First-principles data

compound & symmetry & theory & formation energy per atom [eV/atom] \\
\hline
TlBiMnBr$_{6}$ & P$\bar{3}$1c & r²SCAN+U+rVV10 & -1.0 \\